Calculated properties

monoclinic HfO2 (P2_1/c), Lu at the Hf position adjacent to Sc at the Hf position (Lu(Hf)–Sc(Hf)); HSE06 (remark: the host may rearrange around Lu_Hf–Sc_Hf(+1)); μ_spin(q = +1) 1 μB
VW2Al(011) surface (Ama2), top layer VWAl, then W and, on the other side, top layer V, then W2Al; r2SCAN; average surface energy 2.97 J/m2; mean direction-averaged surface stress (tensile positive) 1.5 N/m
Li2BaSi (Pmmn), (011) surface, ending in LiBa over Si; r2SCAN; specific surface energy 0.5 J/m2
β-Ga2O3, diffusion of interstitial C, q=0; RPA+ on HSE06's orbitals (remark: this method missed its lab check); energy barrier to migration along [0 1 0] 1.85 eV
Ga8BiAs7(110) surface (F-43m), top layer Ga4BiAs3, then Ga, from the bulk band edges; r2SCAN; electron affinity 4.5 eV
BiGeTe3(11-26) surface (P-31m), top layer Te (out of BiGeTe3), then Ge0.5Te1.5 (out of BiGeTe3), BiGe0.5Te1.5 (out of BiGeTe3), BiGeTe2 (out of BiGeTe3) and BiGeTe3, from the bulk band edges; r2SCAN+rVV10; electron affinity 4.5 eV
stillwellite-type BaBAsO5(21-30) surface, top layer O (out of BO2), then O (out of BO2), BaAsO (out of Ba2BAs2O), O, O, BaAs (out of BaAsO), BO (out of BO2), O, O, O, 2 O, BO2, BaBAsO (out of Ba2BAs2O), O, O, BaAs (out of BaAsO) and BO2, from the bulk band edges; r2SCAN; electron affinity 2.7 eV
Mg2OSe (Pmmn), Se-on-O antisite (Se(O)), under the most favorable growth conditions for the defect; r2SCAN with HSE06 band edges; defect formation energy at the valence band maximum (q = +1) 1.64 eV; defect formation energy at the valence band maximum (q = 0) 2.15 eV